Computed values

Cs2ZrI6O18 (R-3) by DFT (r2SCAN) → frequency ω of the strongest infrared-active mode 667 cm⁻¹, infrared intensity IIR of the strongest IR-active phonon 9414 km/mol, sum of infrared (IR) band intensities 20667 km/mol, maximum polar-mode LO frequency ωLO 836 cm⁻¹